Calculated properties

When the manganese interstitial ($\mathrm{Mn_{i}}$) in baddeleyite (zirconia) is calculated with DD-RSH-CAM, the distance from the Mn atom to its nearest neighbour, O (charge -3) is 2.05 Å. We ran hybrid DFT (HSE06) on Mn on Ti's site in rutile TiO2 in P42/mnm (remark: this charge state isn't settled) and found that its distance from the Mn atom to its nearest neighbour, O (charge -1) is 1.94 Å, its displacement of the Mn atom from the lattice site (charge -1) is 0.00 Å, its distance from the Mn atom to its nearest neighbour, O (charge -2) is 2.08 Å, its displacement of the Mn atom from the lattice site (charge -2) is 0.00 Å, its distance from the Mn atom to its nearest neighbour, O (charge -3) is 2.08 Å and its displacement of the Mn atom from the lattice site (charge -3) is 0.00 Å. We ran hybrid DFT (HSE06) on the manganese interstitial ($\mathrm{Mn_{i}}$) in MgO (magnesium oxide) (remark: the guest may have taken a host atom's site) and found that its distance from the Mn atom to its nearest neighbour, O (charge +4) is 1.81 Å. We ran hybrid DFT (HSE06) on manganese replacing indium ($\mathrm{Mn_{In}}$) in cubic indium oxide (on the 24d site with 6 O neighbours at a mean 2.19 Å) and found that its distance from the Mn atom to its nearest neighbour, O (charge +2) is 1.89 Å, its displacement of the Mn atom from the lattice site (charge +2) is 0.11 Å, its distance from the Mn atom to its nearest neighbour, O (charge +1) is 1.93 Å, its displacement of the Mn atom from the lattice site (charge +1) is 0.04 Å, its distance from the Mn atom to its nearest neighbour, O (charge 0) is 1.93 Å and its displacement of the Mn atom from the lattice site (charge 0) is 0.09 Å. We ran DD-RSH-CAM on the manganese interstitial ($\mathrm{Mn_{i}}$) in rhombohedral ZnInGaO$_4$ (indium gallium zinc oxide) in R3m, no. 160 (remark: the guest may have taken a host atom's site; this charge state isn't settled) and found that its distance from the Mn atom to its nearest neighbour, O (charge +4) is 1.79 Å and its distance from the Mn atom to its nearest neighbour, O (charge +3) is 1.85 Å. We ran DFT (r2SCAN) on interstitial Mn in α-Al2O3 in R-3c and found that its distance from the Mn atom to its nearest neighbour, O (charge +4) is 1.86 Å, its distance from the Mn atom to its nearest neighbour, O (charge +3) is 1.91 Å, its distance from the Mn atom to its nearest neighbour, O (charge +2) is 1.96 Å and its distance from the Mn atom to its nearest neighbour, O (charge +1) is 2.03 Å. We ran hybrid DFT (HSE06) on manganese replacing gallium ($\mathrm{Mn_{Ga}}$) in alpha-gallium oxide in R$\bar{3}$c, no. 167 and found that its distance from the Mn atom to its nearest neighbour, O (charge -1) is 2.03 Å and its displacement of the Mn atom from the lattice site (charge -1) is 0.12 Å.